crystal; space group; system; method; result
Al2BiO5; #15; -; PBEsol; formation enthalpy -2.23 eV/atom
AsCsCu; #12; -1% isotropic strain within the (100) plane; r2SCAN; "a-axis lattice constant 14.16 angstrom; unit-cell edge length b 4.126 angstrom; length of lattice vector c 6.678 angstrom; crystallographic density Dx 4.844 g cm⁻³; lattice strain perpendicular to the (100) planes 0.758 %"
Hg6S4SeTe; #156; -; PET-OMat-S (machine-learned potential); "stiffness matrix element C44 12.29 GPa; Poisson's ratio (Voigt–Reuss–Hill average) 0.350; longitudinal sound velocity vl (polycrystalline) 2.919 km/s; isotropic aggregate VS 1.404 km/s; Debye temperature from elastic constants 152.6 K"
C7H6N2; #4; pressurized to 1.5 GPa; rVV10; average electron effective mass 2.74 m₀